Computed values

Ga₃PAs₂ [Cc, no. 9], (010)-plane biaxial strain: +2.25%; GW (G0W0@PBE); calculated band-gap energy: 1.23 eV